Calculated properties

Compound & Symmetry & Theory & Electron λ_mfp (300 K, r2SCAN) [nm] \\
\hline
rhombohedral BaPtC3 & R-3m & phonons alone in r²SCAN, at 300 K & 37.1 \\